Q: What does PBEsol give for ScAl2As3 [P-6m2]?
A: The mean density of states in a window of roughly ±0.4 eV centred on E_F is 0.275 states/eV per atom.

Task: estimate the PBE result for an In_{Pd} center in PdNiSi2 [P2_1/m] (1 out of 8).
Answer: mean density of states in a window of roughly ±0.4 eV centred on E_F 0.363 states/eV per atom

Q: What does MS2 give for a Se_{S} center in Hf2S [P6_3/mmc] (1 out of 8) (remark: doubtful)?
A: The mean density of states in a window of roughly ±0.4 eV centred on E_F is 0.396 states/eV per atom.

Task: estimate the PBEsol result for an I_{Te} center in MnTe [Cmcm] (1 out of 16).
Answer: mean density of states in a window of roughly ±0.4 eV centred on E_F 0.606 states/eV per atom, net spin magnetic moment per cell 0.000 μB and largest atomic spin magnetic moment 3.748 μB

Task: estimate the LDA result for Zr6CN5 [P-3m1].
Answer: mean density of states in a window of roughly ±0.4 eV centred on E_F 0.307 states/eV per atom

Task: estimate the PBE result for an Au_{Ru} center in GdRu2Si2 [I4/mmm] (dopant: Au, 10%).
Answer: mean density of states in a window of roughly ±0.4 eV centred on E_F 0.504 states/eV per atom, DOS spin polarization near E_F -13.00 %, net spin magnetic moment per cell 35.3 μB and largest atomic spin magnetic moment 6.802 μB

Task: estimate the PBE result for a Cd_{Zn} center in L12 NbZn3 [Pm-3m] (1 out of 24).
Answer: mean density of states in a window of roughly ±0.4 eV centred on E_F 0.356 states/eV per atom

Q: What does PBEsol give for TaWTi2N4 [P3m1]?
A: The mean density of states in a window of roughly ±0.4 eV centred on E_F is 0.401 states/eV per atom.

Q: What does PBE give for Tl2CrMnCl6 [P4/mmm]?
A: The mean density of states in a window of roughly ±0.4 eV centred on E_F is 0.121 states/eV per atom and the largest atomic spin magnetic moment is 4.341 μB.

Task: estimate the PBE result for a Ge_{Sn} center (next to 3 Au and 3 Cu) in AuCu3Sn4 [P-3m1] (dopant: Ge, 6.25%).
Answer: mean density of states in a window of roughly ±0.4 eV centred on E_F 0.308 states/eV per atom

Q: What does PBEsol give for B2 AlIr [Pm-3m] (remark: doubtful)?
A: The mean density of states in a window of roughly ±0.4 eV centred on E_F is 0.258 states/eV per atom.

Task: estimate the PBE result for LaSnPb2 [P4/mmm] (remark: doubtful).
Answer: mean density of states in a window of roughly ±0.4 eV centred on E_F 0.593 states/eV per atom

Q: What does r2SCAN give for a V_{Ir}[0] center in bilayer iridate Sr3Ir2O7 [Ccce] (48-atom supercell) (remark: doubtful)?
A: The mean density of states in a window of roughly ±0.4 eV centred on E_F is 0.593 states/eV per atom.

Task: estimate the LDA result for Li2MgTl [Fm-3m] (remark: doubtful).
Answer: mean density of states in a window of roughly ±0.4 eV centred on E_F 0.293 states/eV per atom

Task: estimate the PBEsol result for a Ni_{Mo}[0] center in NiMoP2 [P6_3/mmc] (32-atom supercell).
Answer: mean density of states in a window of roughly ±0.4 eV centred on E_F 0.388 states/eV per atom

Q: What does PBE give for a Sb_{S} center in PtSTe [P3m1] (dopant: Sb, 25%)?
A: The mean density of states in a window of roughly ±0.4 eV centred on E_F is 0.301 states/eV per atom.

Q: What does LDA give for Ta3NbC4 [Pm-3m]?
A: The mean density of states in a window of roughly ±0.4 eV centred on E_F is 0.312 states/eV per atom and the energy of mixing ΔE_mix (reference states: TaC and NbC, both in space group Fm-3m) is -2.342 meV/atom.

Q: What does PBE give for HfTa2C3 [P-3m1]?
A: The mean density of states in a window of roughly ±0.4 eV centred on E_F is 0.278 states/eV per atom.

Q: What does PBE give for a Fe_{Ni}[0] center in Co3NiFe4 [Im-3m] (32-atom supercell)?
A: The mean density of states in a window of roughly ±0.4 eV centred on E_F is 0.818 states/eV per atom, the DOS spin polarization near E_F is -59.81 %, the net spin magnetic moment per cell is 69.87 μB and the largest atomic spin magnetic moment is 2.790 μB.

Task: estimate the PBE result for ordered Ta0.5Nb0.5C [P-6m2].
Answer: mean density of states in a window of roughly ±0.4 eV centred on E_F 0.386 states/eV per atom

Q: What does rev-vdW-DF2 give for a Ti_{i}[0] center in ordered Zr0.5Ti0.5Se2 [P2/m] (24-atom supercell)?
A: The mean density of states in a window of roughly ±0.4 eV centred on E_F is 0.443 states/eV per atom.

Task: estimate the LDA result for ZrMoTe4 [P2_1/m].
Answer: mean density of states in a window of roughly ±0.4 eV centred on E_F 0.469 states/eV per atom

Q: What does r2SCAN give for a V_{P}[0] center (next to 6 Cr) in WCr2P3 [P-6m2] (24-atom supercell)?
A: The mean density of states in a window of roughly ±0.4 eV centred on E_F is 0.664 states/eV per atom.

Q: What does r2SCAN give for a Si_{Ni}[0] center (site 3 of 3) in VCo4Ni3Si4 [Pm] (24-atom supercell)?
A: The mean density of states in a window of roughly ±0.4 eV centred on E_F is 0.717 states/eV per atom.

Task: estimate the LDA result for a V_{Sc}[0] center in LaScH4 [R-3m] (24-atom supercell).
Answer: mean density of states in a window of roughly ±0.4 eV centred on E_F 0.250 states/eV per atom

Q: What does LDA give for a Zn_{Ga} center (next to 4 P) in Ga3P2Sb [P3m1] (dopant: Zn, 16.7%)?
A: The mean density of states in a window of roughly ±0.4 eV centred on E_F is 0.167 states/eV per atom.

Q: What does PBE give for a Te_{i}[0] center in PtTe [R-3m] (28-atom supercell)?
A: The mean density of states in a window of roughly ±0.4 eV centred on E_F is 0.448 states/eV per atom.

Q: What does PBE give for Ta2Si [Ibam] ((100) biaxial strain, ε_∥ = -1%)?
A: The mean density of states in a window of roughly ±0.4 eV centred on E_F is 0.566 states/eV per atom.

Task: estimate the rev-vdW-DF2+U result for a neutral Hf vacancy in HfZrMo2Si2 [Pmc21] (24-atom cell).
Answer: mean density of states in a window of roughly ±0.4 eV centred on E_F 0.401 states/eV per atom

Task: estimate the optB88-vdW result for a Mo_{Ta}[0] center in TaMoS3Se [P3m1] (24-atom supercell) (remark: doubtful).
Answer: mean density of states in a window of roughly ±0.4 eV centred on E_F 0.299 states/eV per atom

Q: What does PBE give for RuNiAgAl2 [I4mm]?
A: The mean density of states in a window of roughly ±0.4 eV centred on E_F is 0.518 states/eV per atom.

Task: estimate the LDA result for MgAg [R-3m].
Answer: mean density of states in a window of roughly ±0.4 eV centred on E_F 0.278 states/eV per atom